Simulation summary

## amorphous InGaZnO4 (cooled at 3 K/ps), O atom (neighbours Ga at 1.94 Å (which has 5 O), In at 2.16 Å (5 O), In at 2.16 Å (6 O), Ga at 2.31 Å (5 O)), defect-free, quenched sample 1, 1 eV broadening, energy scale calibrated to ZnO's measured peak
LAK with a full core hole on r2SCAN geometries results
remark: such values missed their lab check; a learned potential made the glass
onset of the O K-edge absorption (where the cross-section reaches 0.25 Mb): 531.91 eV
centroid of the O K-edge absorption (over 528 to 548 eV): 538.72 eV
peak energy of the O K-edge absorption (1st of 3 peaks): 534.4 eV
peak energy of the O K-edge absorption (2nd of 3 peaks): 539.3 eV
peak energy of the O K-edge absorption (3rd of 3 peaks): 546.0 eV